First-principles data

a Ge dangling bond backed by two Si and one Ge near the interface of SiO2 on relaxed Si0.5Ge0.5(001) (1.4 Å into the Si0.5Ge0.5 from interface 1, total charge 0, reaction: Ge-Cl + H2O → Ge-OH + HCl) was studied in r2SCAN + harmonic transition-state theory (remark: one path at one site in one model; an end point may not be fully relaxed; more than one step, with one saddle converged; only H's modes are counted; no tunnelling; not checked against measurements), where its forward H/D kinetic isotope effect at 125 °C equals 3.0 and its forward H/D kinetic isotope effect at 400 °C equals 2.1.